palladium selenide Pd$_4$Se (P-42$_1$c, No. 114), biaxially strained by -1% in the (001) plane | PET-OMat-S (machine-learned potential) | volume per atom: 16.1 A^3/atom
SnCdCu$_2$SeTe$_3$ (Cm, No. 8), +3% uniaxial deformation along [010] | HISS | volume per atom: 29.0 A^3/atom